DFT results

the reaction cyclo[CH(SiI)CHCHCHCH]* → (Cp)* + SiI* on Sc/Si-terminated ScSi(010) (axes c < a < b) was studied in optB88-vdW//rev-vdW-DF2 (remark: the same calculation in rev-vdW-DF2 missed its lab check; the path may rise further; a lower path, on which other bonds change too, may exist; the barrier may be far too high, as the path may not begin at the reactant's lowest pose; only an estimate, as no saddle converged), where its activation barrier from the adsorbed reactant equals 0.79 eV.